DFT results

a-SiO<sub>2</sub> with an OH site density of 4.1 sites/nm², reaction O-H* + Ir(MeCp)(chd) → O-Ir(chd)* + MeCpH (Ir(MeCp)(chd) = (1,3-cyclohexadiene)(methylcyclopentadienyl)iridium) at a full inhibitor layer of (dimethylamino)trimethylsilane (bound by SiMe3(NMe2) + H* → SiC3H9* + C2H7N; 2.8 per nm²), 1.45 nm² slab cell, gas phase at 10 Pa; transition-state theory on optB88-vdW//r2SCAN+rVV10 (remark: not checked against measurements; from a constrained structure, not a true saddle; one patch of a glass that a learned potential made; the final products' energy is unknown; the slab has a lower form; with estimated vibrations); log10 of the net rate per site in s⁻¹, ignoring competing reactions (150 °C) -37.1; log10 of the net rate per site in s⁻¹, ignoring competing reactions (250 °C) -30.2; log10 of the net rate per site in s⁻¹, ignoring competing reactions (350 °C) -25.5
a-HfO<sub>2</sub> with an OH site density of 6.7 sites/nm², reaction O-H* + MoCp2H2 → O-MoH2(C5H5)* + CpH (MoCp2H2 = bis(cyclopentadienyl)dihydridomolybdenum), 1.19 nm² slab cell, gas phase at 10 Pa; transition-state theory on ωB97M-V//r2SCAN+rVV10 (remark: r2SCAN+rVV10 missed its lab check on sticking probabilities; an upper limit; its electronic state is in doubt; one patch of a glass that a learned potential made); log10 of the net rate per site in s⁻¹, ignoring competing reactions (150 °C) -17.1; log10 of the net rate per site in s⁻¹, ignoring competing reactions (250 °C) -11.6; log10 of the net rate per site in s⁻¹, ignoring competing reactions (350 °C) -9.5; log10 of the net rate per site in s⁻¹, ignoring competing reactions (450 °C) -8.3
pristine Ru(0001), reaction C8H17S* → C8H17* + S* at a full inhibitor layer of 1-octanethiol (bound by OctSH → C8H17S* + ½ H2; 5.7 per nm²), in-plane cell area 1.57 nm²; transition-state theory on r2SCAN+rVV10 (remark: this method missed its lab check on layers' densities and losses; the loss may only thin the layer; the product can fall back, so it assumes a further step that takes 1 s; the products may lie far above their lowest places; with estimated vibrations); log10 of the net rate per site in s⁻¹, ignoring competing reactions (150 °C) -5.2; log10 of the net rate per site in s⁻¹, ignoring competing reactions (250 °C) -4.2; log10 of the net rate per site in s⁻¹, ignoring competing reactions (350 °C) -3.6; log10 of the net rate per site in s⁻¹, ignoring competing reactions (450 °C) -3.1
TiN (100), bare, reaction Mo(cht)(CO)3 → C10H7MoO3* + H* (by C-H scission, on the surface's metal atoms; Mo(cht)(CO)3 = tricarbonyl(cycloheptatriene)molybdenum) at a full inhibitor layer of bis(dimethylamino)dimethylsilane (bound by SiMe2(NMe2)2 → SiC4H12N* + C2H6N*; 1.1 per nm²), less one molecule per cell,, 1.78 nm² slab cell, gas phase at 10 Pa; transition-state theory on optB88-vdW//r2SCAN+rVV10 (remark: not checked against measurements; assumes that the H is carried off; with estimated vibrations); log10 of the net rate per site in s⁻¹, ignoring competing reactions (150 °C) -3.2; log10 of the net rate per site in s⁻¹, ignoring competing reactions (250 °C) -0.1; log10 of the net rate per site in s⁻¹, ignoring competing reactions (350 °C) 1.5
pristine Cu(111), reaction [C4H9S]* + HfI4 → I* + [C4H9S]HfI3 at a full inhibitor layer of butanethiol (bound by BuSH → C4H9S* + ½ H2; 6.1 per nm²), less one molecule per cell,, 1.48 nm² slab cell, gas phase at 10 Pa; transition-state theory on optB88-vdW//r2SCAN+rVV10 (remark: not checked against measurements; from a constrained structure, not a true saddle; the separated products may be too high; with estimated vibrations); log10 of the net rate per site in s⁻¹, ignoring competing reactions (150 °C) -12.8; log10 of the net rate per site in s⁻¹, ignoring competing reactions (250 °C) -10.6; log10 of the net rate per site in s⁻¹, ignoring competing reactions (350 °C) -9.1
bare W(110), reaction HfCl4 → HfCl3* + Cl* at a full inhibitor layer of (tert-butyl)(dimethylamino)dimethylsilane (bound by SiMe2(tBu)(NMe2) → SiC8H20N* + ½ H2; 2.0 per nm²), 1.48 nm² cell, gas at 10 Pa; transition-state theory on rev-vdW-DF2//r2SCAN+rVV10 (remark: not checked against measurements; from a constrained structure, not a true saddle; the inhibitors move aside, over an unknown barrier; the top may be a constrained point on the way into the layer; with estimated vibrations); log10 of the net rate per site in s⁻¹, ignoring competing reactions (150 °C) -17.1; log10 of the net rate per site in s⁻¹, ignoring competing reactions (250 °C) -13.9; log10 of the net rate per site in s⁻¹, ignoring competing reactions (350 °C) -11.7
amorphous Si<sub>3</sub>N<sub>4</sub> surface with 4.3 NH<sub>2</sub> nm⁻² and 4.3 NH nm⁻², reaction N-[C6H12BO2]* + HfCl4 → N-HfCl3* + [C6H12BO2]Cl at a full inhibitor layer of pinacolborane (bound by HBpin + H* → BC6H12O2* + H2; 1.7 per nm²), 1.16 nm² slab cell, gas phase at 10 Pa; transition-state theory on rev-vdW-DF2//r2SCAN+rVV10 (remark: not checked against measurements; an unconfirmed saddle; its edge-sharing tetrahedra may be unusually reactive; one patch of a glass that a learned potential made; the slab has a lower form; with estimated vibrations); log10 of the net rate per site in s⁻¹, ignoring competing reactions (150 °C) -7.3; log10 of the net rate per site in s⁻¹, ignoring competing reactions (250 °C) -4.8; log10 of the net rate per site in s⁻¹, ignoring competing reactions (350 °C) -4.2
amorphous Al2O3 with 7.2 OH per nm², reaction O-H* + MoCl5 → O-MoCl4* + HCl at a full inhibitor layer of pinacolborane (bound by HBpin + H* → BC6H12O2* + H2; 2.7 per nm²), less one molecule per cell,, 1.11 nm² cell, gas at 10 Pa; transition-state theory on r2SCAN+rVV10 (remark: not checked against measurements; one patch of a glass that a learned potential made; the slab has a lower form; with estimated vibrations); log10 of the net rate per site in s⁻¹, ignoring competing reactions (250 °C) 0.7; log10 of the net rate per site in s⁻¹, ignoring competing reactions (400 °C) 0.1; log10 of the net rate per site in s⁻¹, ignoring competing reactions (550 °C) -0.3